DFT results

With DFT (r2SCAN), we obtain for a copper–scandium defect pair (Cu_i–Sc_Hf) in monoclinic hafnium(IV) oxide (total magnetic moment 1 μB for q = +1 and 0 μB for q = 0) (remark: the host also self-traps holes; such energies were too low in their lab check) a vertical emission energy if radiative (hole capture at charge 0) of 0.56 eV and a vertical photoionization energy (hole release from charge +1) of 3.34 eV. With HISS, we obtain for a vacancy–oxygen defect pair (V_N–O_N) in beta-trisilicon tetranitride (space group P63/m) (N sites: CN = 3 to Si, d_avg = 1.73 Å, and CN = 3 to Si, d_avg = 1.74 Å, M = 1 μB (q = +1), 0 μB (q = 0)) (remark: one charge is never the lowest (negative U); such values missed their lab check) a vertical emission energy if radiative (electron capture at charge +1) of 3.25 eV, a vertical photoionization energy (electron release from charge 0) of 5.55 eV, a vertical emission energy if radiative (hole capture at charge 0) of 1.08 eV and a vertical photoionization energy (hole release from charge +1) of 3.38 eV. Calculations on interstitial Zr in monoclinic ZrO2 (space group P21/c) (net spin 0 μB at charge +2 and 1 μB at charge +1) with HISS (remark: a lower electronic state was found; such values missed their lab check) yield a vertical emission energy if radiative (electron capture at charge +2) of 0.69 eV and a vertical photoionization energy (electron release from charge +1) of 2.24 eV. With DD-r²SCAN, we obtain for a tellurium-on-oxygen substitution in corundum (aluminum(III) oxide) (total magnetic moment 1 μB for q = +1 and 0 μB for q = 0) (remark: such values missed their lab check) a vertical emission energy if radiative (electron capture at charge +1) of 3.95 eV, a vertical photoionization energy (electron release from charge 0) of 6.80 eV, a vertical emission energy if radiative (hole capture at charge 0) of 3.35 eV and a vertical photoionization energy (hole release from charge +1) of 6.20 eV. Calculations on a vacancy–calcium defect pair (V_O–Ca_Ga) in monoclinic gallium sesquioxide (O site with 3 Ga neighbours at a mean 1.91 Å and Ga site with 6 O neighbours at a mean 2.00 Å, magnetic moment 1 μ_B at q = 0 and 0 μ_B at q = -1, metastable configuration at q = -1) with DD-r²SCAN (remark: one charge is never the lowest (negative U); such values missed their lab check) yield a vertical emission energy if radiative (electron capture at charge 0) of 0.23 eV and a vertical photoionization energy (electron release from charge -1) of 2.96 eV. Calculations on a hydrogen–sulfur defect pair (H_i–S_O) in α-quartz silicon(IV) oxide (space group P3221) (total magnetic moment 1 μB for q = 0 and 0 μB for q = -1, metastable configuration at q = -1) with hybrid DFT (HSE06) (remark: one charge is never the lowest (negative U); such energies were too low in their lab check) yield a vertical emission energy if radiative (electron capture at charge 0) of 0.29 eV, a vertical photoionization energy (electron release from charge -1) of 5.37 eV, a vertical emission energy if radiative (hole capture at charge -1) of 2.45 eV and a vertical photoionization energy (hole release from charge 0) of 7.53 eV.